Calculated properties

monoclinic CNTa4 (C2/m)
functional: DFT-r2SCAN
formation energy: -0.83 eV per atom

ZrReP (Pnma)
functional: DFT-r2SCAN
formation energy: -0.91 eV per atom